A surface O atom (bonded to H and Zr; accepting an H bond from S; 0.4 Å above the adsorbate-free surface's top heavy atom) beside intact adsorbed BuSH on hydroxylated monoclinic ZrO2(-111), with 4.5 bridging OH per nm² (coverage 0.75 per nm²) was studied in r2SCAN ΔSCF on r2SCAN+rVV10 geometries (remark: its lab check passed, but had no case like this; at best metastable, as a reacted form is lower; a bond of the surface opens), where its O 1s binding energy (referenced to the vacuum level of the adsorbate-free surface, calibrated to one measured line) equals 535.62 eV, its ΔBE(O 1s) vs. the substrate peak equals 0.96 eV, its O 1s CLS in the initial-state approximation, relative to the substrate peak equals 0.01 eV and its ΔBE_final(O 1s) vs. substrate peak equals 0.95 eV. An O atom (in C2H5OSb; bonded to C and Sb) of the adsorbed product of the step O-Sb(OEt)2* + H → O-Sb(OEt)* + EtOH (earlier: Sb(OEt)3 binds at O-H and loses OEt as EtOH) on low-cristobalite SiO<sub>2</sub> (101) facet terminated by single silanols at 4.9/nm² (areal coverage of 0.61 per square nanometer) was studied in r2SCAN ΔSCF on r2SCAN+rVV10 geometries (remark: its lab check passed, but had no case like this; the product may have lower forms; less sure, as electrons probably drifted into a level that the hole pulls down), where its O 1s binding energy (referenced to the vacuum level of the adsorbate-free surface, calibrated to one measured line) equals 536.71 eV, its ΔBE(O 1s) vs. the substrate peak equals -1.27 eV and its ΔBE_final(O 1s) vs. substrate peak equals -0.71 eV. Within PBEsol ΔSCF on r2SCAN+rVV10 geometries, a surface O atom (bonded to 3 Zn, and to Zr of the adsorbate; 0.3 Å above the adsorbate-free surface's top heavy atom) beside the adsorbed product of the step Zr(NMe2)4 → Zr(NMe2)3* + NMe2* on pristine (10-10)-oriented slab of wurtzite-phase ZnO (areal coverage of 0.75 per square nanometer) (remark: its lab check passed, but had no case like this; the product may have lower forms) is found to have an O 1s binding energy (referenced to the vacuum level of the adsorbate-free surface, calibrated to one measured line) of 535.81 eV and a ΔBE(O 1s) vs. the substrate peak of 0.20 eV. Within HSE06 ΔSCF on r2SCAN+rVV10 geometries, a surface O atom (bonded to 2 Hf, and to Ti of the adsorbate; 0.2 Å above the adsorbate-free surface's top heavy atom) beside reacted TiI4 (split into I3Ti (on Hf and O) and I (on Hf)) on clean m-HfO<sub>2</sub>(-111) (areal coverage of 0.76 per square nanometer) (remark: its lab check passed, but had no case like this; other products may be lower) is found to have an O 1s binding energy (referenced to the vacuum level of the adsorbate-free surface, calibrated to one measured line) of 536.18 eV and a ΔBE(O 1s) vs. the substrate peak of 0.69 eV. Within PBEsol ΔSCF on r2SCAN+rVV10 geometries, an O atom (in a molecule with no bond to the surface; bonded to H and O; accepting an H bond from O) of intact adsorbed H2O2 on hydroxylated α-Al<sub>2</sub>O<sub>3</sub>(0001) surface with 15.3 bridging OH groups per nm² (areal coverage of 0.73 per square nanometer) (remark: less sure, as electrons probably drifted into a level that the hole pulls down) is found to have an O 1s binding energy (referenced to the vacuum level of the adsorbate-free surface, calibrated to one measured line) of 539.05 eV and a ΔBE(O 1s) vs. the substrate peak of 4.71 eV. A surface O atom (bonded to H and 2 La, and to Zr of the adsorbate; donating an H bond to O; 0.1 Å below the adsorbate-free surface's top heavy atom) beside the adsorbed product of the step O-H* + O-Zr(C5H5)(NMe2)2* → (O)2Zr(C5H5)(NMe2)* + HNMe2 (earlier: ZrCp(NMe2)3 binds at O-H and loses NMe2 as HNMe2) on hydroxylated hexagonal La2O3(0001), with 10.0 OH per nm² (coverage 0.83 per nm²) was studied in HSE06 ΔSCF on r2SCAN+rVV10 geometries (remark: its lab check passed, but had no case like this; one of several forms of this termination; the surface is metastable, as it has a lower form; the product may have lower forms; a little less sure, as it converged slowly), where its O 1s binding energy (referenced to the vacuum level of the adsorbate-free surface, calibrated to one measured line) equals 534.62 eV.